Computed values

r2SCAN run on lanthanum silver molybdenum oxide LaAgMo2O8 (I-4) finished: rms displacement along one axis at 0 K (Ag) = 0.047 Å, rms displacement along one axis at 0 K (La) = 0.034 Å, rms displacement along one axis at 0 K (Mo) = 0.037 Å, rms displacement along one axis at 0 K (O) = 0.063 Å
r2SCAN run on SrZrSi2O7 (C2) finished: rms displacement along one axis at 0 K (Sr) = 0.043 Å, rms displacement along one axis at 0 K (Zr) = 0.032 Å, rms displacement along one axis at 0 K (Si) = 0.040 Å, rms displacement along one axis at 0 K (O) = 0.057 Å
r2SCAN+rVV10 run on magnesium zinc tin arsenide MgZnSn2As4 (I-4) finished: rms displacement along one axis at 0 K (Mg) = 0.060 Å, rms displacement along one axis at 0 K (Zn) = 0.050 Å, rms displacement along one axis at 0 K (Sn) = 0.039 Å, rms displacement along one axis at 0 K (As) = 0.043 Å
r2SCAN+rVV10 run on indium selenide In2Se3 (Cc) finished: rms displacement along one axis at 0 K (In) = 0.043 Å, rms displacement along one axis at 0 K (Se) = 0.048 Å
r2SCAN run on RuP3O9 (P-1) finished: rms displacement along one axis at 0 K (Ru) = 0.033 Å, rms displacement along one axis at 0 K (P) = 0.041 Å, rms displacement along one axis at 0 K (O) = 0.058 Å
r2SCAN+rVV10 run on Zn2TeSe (Cm) finished: rms displacement along one axis at 0 K (Zn) = 0.049 Å, rms displacement along one axis at 0 K (Te) = 0.039 Å, rms displacement along one axis at 0 K (Se) = 0.043 Å
r2SCAN+rVV10 run on In2TeS2 (I4_1md) finished: rms displacement along one axis at 0 K (In) = 0.045 Å, rms displacement along one axis at 0 K (Te) = 0.051 Å, rms displacement along one axis at 0 K (S) = 0.055 Å
r2SCAN run on Rb2TiTeO6 (R3) finished: rms displacement along one axis at 0 K (Rb) = 0.048 Å, rms displacement along one axis at 0 K (Ti) = 0.041 Å, rms displacement along one axis at 0 K (Te) = 0.031 Å, rms displacement along one axis at 0 K (O) = 0.058 Å